Computed values

Task: estimate the rev-vdW-DF2 result for SiH3Cl* dissociation to SiH2Cl* and H* on the Ni/Si-terminated NiSi(111) surface at a preadsorbed Cl coverage of 6.9 nm⁻² (slab cell with a surface area of 1.16 nm²).
Answer: d(Si–H) at the transition state for the bond being cleaved 2.06 Å, rigid-slab imaginary frequency at the first-order saddle point, given as a positive number 428 cm-1, Bader charge on the adsorbate in the transition state (net) -0.06 e and zero-point vibrational energy correction to the forward reaction barrier -0.04 eV